Simulation summary

crystal & space group & theory & CIE 1976 lightness & a* & CIELAB yellow-blue coordinate b* & chroma (C*_ab) \\
\hline
MgRuRh6 intermetallic & P4/mmm & r2SCAN & 90 & 1 & 3 & 3 \\
silver copper sulfide (Ag2CuS2) & Immm & r2SCAN & 60 & -5 & 2 & 5 \\
tantalum molybdenum selenide (Ta2MoSe6) & C2/m & r²SCAN+rVV10 & 68 & -4 & 3 & 5 \\
nickel aluminum silicide (Ni4AlSi3) & R3 & r2SCAN & 79 & -2 & 1 & 2 \\
lanthanum scandium selenide (LaSc2Se4) & Cmcm & r2SCAN & 54 & -1 & -12 & 12 \\
Ba2Mg3AgSn4 & P-4m2 & r2SCAN & 73 & -2 & -8 & 8 \\
MgPt2Zn & Cmmm & r2SCAN & 81 & 0.00 & 5 & 5 \\
CaMg2Ga10 intermetallic & Fmmm & r2SCAN & 91 & 0.00 & -1 & 1 \\
CaPt3Ga2 intermetallic & P6/mmm & r2SCAN & 84 & 1 & -2 & 2 \\
Ti3WIr2 & Cmmm & r2SCAN & 84 & -2 & 5 & 5 \\
indium tin selenide (InSn5Se6) & C2/m & r²SCAN+rVV10 & 81 & 0.00 & -5 & 5 \\
silver bromide (Ag3Br4) & I4_1/amd & r²SCAN+rVV10 & 35 & 7 & -4 & 8 \\
barium gold gallium antimonide (Ba2Au4Ga3Sb) & P-4m2 & r2SCAN & 83 & -1 & 3 & 3 \\
vanadium cobalt boride (V2Co3B2) & Cmmm & r2SCAN & 81 & -1 & 0.00 & 1 \\
lanthanum nickel palladium phosphide (LaNiPdP2) & P4/nmm & r2SCAN & 72 & 4 & 2 & 5 \\
TiRhZn2 & P21/m & r2SCAN & 75 & 2 & 0.00 & 2 \\
Rh3Zn3Ga intermetallic & Cmmm & r2SCAN & 78 & 1 & 4 & 4 \\
AgAuSb4 & P21/c & r²SCAN+rVV10 & 84 & 1 & -2 & 2 \\
La2IrSn2 intermetallic & C2/m & r2SCAN & 75 & 0.00 & 2 & 2 \\
lead tantalum selenide (PbTaSe2) & P-6m2 & r2SCAN & 67 & 4 & -2 & 5 \\
Y8CoIr2 & C2/m & r2SCAN & 77 & -3 & 2 & 3 \\
GeTaSe4 & C2/m & r²SCAN+rVV10 & 68 & 1 & 3 & 3 \\
Au2Pb & Fd-3m & r2SCAN & 81 & -1 & -2 & 3 \\
neodymium manganese germanide (NdMnGe) & P4/nmm & r2SCAN & 75 & 1 & 4 & 4 \\